Within DFT-r2SCAN, Sb2O5 in Cmcm is found to have a nearest neighbours (Sb–O) of 1.93 Å.

C13H11BrN2O in P-1 was studied in r²SCAN+rVV10, where its nearest neighbours (H–O) equals 1.02 Å, its nearest neighbours (C–H) equals 1.08 Å, its nearest neighbours (C–N) equals 1.28 Å, its nearest neighbours (C–O) equals 1.34 Å, its nearest neighbours (C–C) equals 1.38 Å and its nearest neighbours (C–Br) equals 1.90 Å.

Within DFT-r2SCAN, NiSb2 in Pnnm is found to have a nearest neighbours (Ni–Sb) of 2.54 Å.

Within DFT-r2SCAN, Sc2CuGe2 in P4/mbm is found to have a nearest neighbours (Ge–Ge) of 2.50 Å, a nearest neighbours (Cu–Ge) of 2.55 Å and a nearest neighbours (Sc–Ge) of 2.71 Å.

Cu2SrSi2 in I4/mmm was studied in DFT-r2SCAN, where its nearest neighbours (Cu–Si) equals 2.43 Å and its nearest neighbours (Sr–Si) equals 3.20 Å.

Within r²SCAN+rVV10, C6H14N8O4S2 in C2/c is found to have a nearest neighbours (H–N) of 1.02 Å, a nearest neighbours (C–O) of 1.25 Å, a nearest neighbours (C–N) of 1.31 Å and a nearest neighbours (C–S) of 1.69 Å.

CrAcPoO6 in P-31c was studied in DFT-r2SCAN, where its nearest neighbours (Cr–O) equals 1.96 Å, its nearest neighbours (Po–O) equals 2.08 Å and its nearest neighbours (Ac–O) equals 2.54 Å.

Zn2Ga3Al4 in C2/m was studied in DFT-r2SCAN, where its nearest neighbours (Zn–Ga) equals 2.75 Å and its nearest neighbours (Ga–Al) equals 2.79 Å.

Fe3Mn2V4 in P-3m1 was studied in DFT-r2SCAN, where its nearest neighbours (V–Fe) equals 2.54 Å and its nearest neighbours (V–Mn) equals 2.54 Å.

Within DFT-r2SCAN, Mg6Au5Ge in Cmmm is found to have a nearest neighbours (Mg–Au) of 2.82 Å and a nearest neighbours (Mg–Ge) of 2.85 Å.

Ga3Zn3Zr2 in Pmmm was studied in DFT-r2SCAN, where its nearest neighbours (Zn–Ga) equals 2.80 Å and its nearest neighbours (Zr–Ga) equals 2.83 Å.

Within DFT-r2SCAN, GaTlSiO4 in P6_3 is found to have a nearest neighbours (Si–O) of 1.62 Å, a nearest neighbours (Ga–O) of 1.82 Å and a nearest neighbours (Tl–O) of 2.95 Å.